First-principles data

HSE06 hybrid DFT gives a vacancy on the O sublattice (V_O) in SrGaO(BO3) in Pbam, orthorhombic (Wyckoff site 8i, x = 0.01, y = 0.23, z = 0.3) (remark: further charges may be stable; By its imaginary polar vibration the perfect crystal would distort at 0 K, and these numbers are for the undistorted form) a charge-state transition level (+2/0) referenced to the VBM of 3.35 eV and a charge-state transition level (+2/0) under the CBM of 2.25 eV.
r2SCAN+rVV10 with HSE06 band edges gives interstitial H in ZrS3 in P21/m a charge-state transition level (+1/-1) referenced to the VBM of 1.11 eV and a charge-state transition level (+1/-1) under the CBM of 0.87 eV.
r2SCAN with HSE06 band edges predicts that Li at the Ca position (Li_Ca) in ordered Sr0.75Ca0.25O in Cmmm, orthorhombic has a charge-state transition level (0/-1) referenced to the VBM of 0.92 eV and a charge-state transition level (0/-1) under the CBM of 3.89 eV.
HSE06 hybrid DFT predicts that F on O's site in Bi2Ge3O9 in P63/m (site 12i at 0.08 0.65 0.6) has a charge-state transition level (+1/-1) referenced to the VBM of 3.08 eV and a charge-state transition level (+1/-1) under the CBM of 1.45 eV.
r2SCAN meta-GGA gives S at the N position next to a N interstitial (S_N–N_i) in gallium nitride (GaN) a charge-state transition level (+1/0) referenced to the VBM of 0.64 eV.
DD-RSH-CAM predicts that an Al-on-N antisite defect (Al_N) in ordered Sc0.125Al0.875N in Cm, monoclinic (site multiplicity 4, Wyckoff letter b, coordinates 0.03, 0.26, 0.18) (remark: further charges may be stable) has a charge-state transition level (0/-1) referenced to the VBM of 5.77 eV and a charge-state transition level (0/-1) under the CBM of 0.30 eV.
DD-RSH-CAM gives a Ba interstitial (Ba_i) in Ba3HfF10 in Cmcm, orthorhombic (remark: further charges may be stable) a charge-state transition level (+2/+1) referenced to the VBM of 9.30 eV, a charge-state transition level (+2/+1) under the CBM of 3.26 eV, a charge-state transition level (+1/0) referenced to the VBM of 10.33 eV and a charge-state transition level (+1/0) under the CBM of 2.23 eV.
r2SCAN with HSE06 band edges predicts that Sc at the Hf position (Sc_Hf) in monoclinic hafnium oxide in P21/c, monoclinic has a charge-state transition level (0/-1) referenced to the VBM of 0.81 eV and a charge-state transition level (0/-1) under the CBM of 4.88 eV.
HSE06 hybrid DFT gives a vacancy on the I sublattice (V_I) in Tc3Se4I in P21/c, monoclinic a charge-state transition level (+1/0) referenced to the VBM of 0.72 eV, a charge-state transition level (+1/0) under the CBM of 0.73 eV, a charge-state transition level (0/-1) referenced to the VBM of 0.98 eV and a charge-state transition level (0/-1) under the CBM of 0.47 eV.
HSE06 hybrid DFT predicts that Mg at the La position (Mg_La) in lanthanum oxytelluride (La2O2Te) in I4/mmm, tetragonal has a charge-state transition level (0/-1) referenced to the VBM of 0.02 eV and a charge-state transition level (0/-1) under the CBM of 2.76 eV.
r2SCAN with HSE06 band edges predicts that a vacancy on the Sr sublattice (V_Sr) in SrCuAs in P63/mmc, hexagonal has a charge-state transition level (0/-1) referenced to the VBM of 0.01 eV, a charge-state transition level (0/-1) under the CBM of 0.53 eV, a charge-state transition level (-1/-2) referenced to the VBM of 0.04 eV and a charge-state transition level (-1/-2) under the CBM of 0.50 eV.
r2SCAN+rVV10 with HSE06 band edges predicts that Cl at the O position (Cl_O) in Bi6WO12 in R-3, rhombohedral (crystallographic site 18f, atomic coordinates (0.04, 0.17, 0.88)) (remark: further charges may be stable) has a charge-state transition level (+1/0) referenced to the VBM of 2.90 eV and a charge-state transition level (+1/0) under the CBM of 0.43 eV.